Calculated properties

| Formula | Symmetry | System | Method | Result |
|---|---|---|---|---|
| Sn2Zn2TeSSe2 | P3m1 | - | optPBE-vdW | cell volume per atom 30 Å³ per atom |
| Cu3 Ir1 | C2/m | +1% equibiaxial strain in (001) | LDA | electronic density of states near the Fermi level (within about 0.2 eV) 0.671 states/eV per atom; average v_F 3.814 10⁵ m/s |